Computed values

monoclinic hafnium dioxide, Y incorporated on the Hf sublattice paired with Nb incorporated on the Hf sublattice, charge 0, atom: Nb with 7 O at 1.89 to 2.25 Å, part of the defect / r2SCAN ΔSCF (remark: such values missed their lab check, which had only other elements) / Nb 3d XPS chemical shift vs. Nb on the Hf site (q = +1): -0.29 eV / initial-state component of the Nb 3d XPS chemical shift, referenced to niobium substituting for hafnium in the +1 charge state: -0.33 eV / core-hole screening contribution to the Nb 3d binding-energy shift with respect to substitutional Nb_Hf with charge +1: 0.04 eV